Calculated properties

| Crystal | Space group | System | Method | Remark | Result | expt. |
|---|---|---|---|---|---|---|
| hexagonal Ca3SeC3 | P-6m2 | -2.25% uniaxial strain along [0001], other dimensions held | B3LYP | - | computed smallest direct gap 3.267 eV; energy relative to the unstrained cell 4.187 meV/atom; uniaxial stress, positive in tension -3.085 GPa | - |
| rhombohedral PdPtF6 | R-3 | +1% uniaxial strain along [0001] | PBEsol+DMFT | - | largest lasting moment of a d shell in the paramagnet 1.766 μB; largest instantaneous moment of a d shell 1.835 μB | - |
| rhombohedral In3As2 | R-3m | on the lattice of Sc3As2 | DFT (LDA) | - | density of states within about 0.2 eV of the Fermi level 0.434 states/eV per atom | - |
| InGaP2 | P3m1 | at 0.5 GPa | SevenNet-0+D3(BJ) (machine-learned potential) | - | volume 22.6 Å³ per atom | - |
| orthorhombic Ti3RuCN3 | Pmm2 | - | DFT (PBEsol) | - | elastic Debye temperature 647.1 K | - |
| CoGaSn | F-43m | - | DFT (r2SCAN) | - | energy of formation -0.02 eV per atom | - |
| CsMgZn3Sb3 | Pmm2 | - | DFT (PBEsol) | - | lowest optical phonon at the zone centre (negative if imaginary) -27.39 cm⁻¹ | - |
| orthorhombic Ni4InSn7 | Amm2 | - | DFT (PBEsol) | - | density of states within about 0.4 eV of the Fermi level 0.435 states/eV per atom; shear modulus (Hill average) 48.64 GPa; Young's modulus (Hill average) 125.8 GPa; highest zone-centre vibration of the computed cell 194.6 cm⁻¹; Poisson's ratio (Hill average) 0.294; longitudinal speed of sound in a polycrystal 4.321 km/s | - |
| cubic Co3PtSi8 | Pm-3m | - | PBEsol+DMFT | - | largest lasting moment of a d shell in the paramagnet 0.048 μB; largest instantaneous moment of a d shell 1.272 μB; mass enhancement of the quasiparticles 1.084 | - |
| Li2O | Fm-3m | -3% biaxial strain in the (110) plane | WC | - | energy relative to the unstrained cell 9.159 meV/atom; mean in-plane stress, positive in tension -6.163 GPa | - |
| tetragonal Mg3Sc4Ru | P4/mmm | - | vdW-DF-cx | doubtful: it includes the strain energy of another functional's geometry | energy of formation -0.21 eV per atom | - |
| triclinic NO2 | P-1 | at 4 GPa | rVV10 | - | computed band gap 1.95 eV | - |
| HfTaWMo | Cmm2 | - | PET-OMat-S (machine-learned potential) | - | shear modulus (Hill average) 51.68 GPa; Young's modulus (Hill average) 142.1 GPa; Poisson's ratio (Hill average) 0.374; longitudinal speed of sound in a polycrystal 4.139 km/s; transverse speed of sound in a polycrystal 1.855 km/s; elastic Debye temperature 239.2 K | - |
| tetragonal CaLu2Ru | P4/mmm | - | hybrid DFT (HSE06) | - | lowest optical phonon at the zone centre (negative if imaginary) 67.53 cm⁻¹ | - |
| MoN2 | P-6m2 | -1% biaxial strain in the (0001) plane | PBEsol+DMFT | - | largest lasting moment of a d shell in the paramagnet 0.000 μB; largest instantaneous moment of a d shell 1.660 μB | - |
| trigonal Ca2SF2 | P-3m1 | +3% shear strain between [0001] and [1-100] | DFT (r2SCAN) | - | mean distance to the nearest neighbour 2.431 Å; shortest distance from S to its first shell of neighbours 2.801 Å; longest distance from S to its first shell of neighbours 2.849 Å | - |
| Au2Ga2P2SbAs | P2 | - | N12 | - | energy of formation -0.01 eV per atom | - |
| cubic K3TaS4 | P-43m | - | PET-MAD-S 1.6 (machine-learned potential) | - | mean lattice thermal conductivity at 300 K 1.177 W/(m K); mean lattice thermal conductivity at 300 K with a single isotope of each element 1.180 W/(m K) | - |
| monoclinic Cu4Zr2Se3S3 | Cm | -4.5% biaxial strain in the (001) plane, other dimensions held | DFT (PBEsol) | without LO-TO splitting | top optical phonon 367 cm⁻¹ | - |
| tetragonal ScPd2Ag | P4/mmm | - | hybrid DFT (HSE06) | - | lowest optical phonon at the zone centre (negative if imaginary) 124.9 cm⁻¹ | - |
| monoclinic Ti2TaVC4 | P2/m | - | WC | - | density of states within about 0.2 eV of the Fermi level 0.365 states/eV per atom | - |
| rhombohedral Ag6TeS6 | R-3m | - | TASK | - | density of states within about 0.4 eV of the Fermi level 0.316 states/eV per atom | - |
| orthorhombic FeSi2 | Fmmm | - | DFT (LDA) | doubtful: it includes the strain energy of another functional's geometry | energy of formation -0.33 eV per atom | FeSi2 (Cmce): formation enthalpy = -18.6 kcal/mol, or -0.269 eV/atom (298 K) |
| ZrTiSi | I4/mmm | +2.4% biaxial strain in the (001) plane, other dimensions held | DFT (LDA) | - | density of states within about 0.2 eV of the Fermi level 0.965 states/eV per atom; energy relative to the unstrained cell 19.76 meV/atom; mean in-plane stress, positive in tension 7.457 GPa | - |